Calculated properties

According to WC, In4SbAsBi2 in I-4 has a ΔEf of -0.03 eV/atom.
At the HISS level, PbSn4S2Se3 in Imm2 shows a cell volume per atom of 27.2 Å^3/atom.